Simulation summary

Mg14SiBi (space group Amm2), -0.75% biaxial strain in the (001) plane; DFT (PBE); longest distance from Mg to its first shell of neighbours 3.328 Å; strain normal to the (001) plane 0.696 %
Mg$_3$Zn$_2$CdO$_6$ (space group Pm, no. 6), -1.6% uniaxial strain along [010]; r2SCAN meta-GGA; longest distance from Mg to its first shell of neighbours 2.001 Å; mean transverse strain 0.553 %
Mg2GeO2S2 (space group Cm), -1.2% biaxial strain in the (001) plane; DFT (PBEsol); longest distance from Mg to its first shell of neighbours 2.561 Å; strain normal to the (001) plane 0.440 %
MgSiO$_3$ (space group Cm, no. 8), +1.5% biaxial strain in the (100) plane; DFT (PBEsol); longest distance from Mg to its first shell of neighbours 2.364 Å; strain normal to the (100) plane -2.874 %
MgPbZnS$_3$ (space group Imm2, no. 44), at 4 GPa; DFT (PBE); longest distance from Mg to its first shell of neighbours 2.806 Å; change in volume -5.623 %
MgZnSSe (space group Pmm2), -1% uniaxial strain along [001]; DFT (PBE); longest distance from Mg to its first shell of neighbours 2.561 Å; mean transverse strain 0.384 %
MgZn$_7$O$_8$ (space group C2/m, no. 12), -1% biaxial strain in the (001) plane; DFT (PBEsol); longest distance from Mg to its first shell of neighbours 2.127 Å; strain normal to the (001) plane 1.042 %
Mg$_3$N$_2$O$_8$ (space group P2$_1$/c, no. 14), +1% uniaxial strain along [001]; DFT (PBE); longest distance from Mg to its first shell of neighbours 2.169 Å; mean transverse strain -0.204 %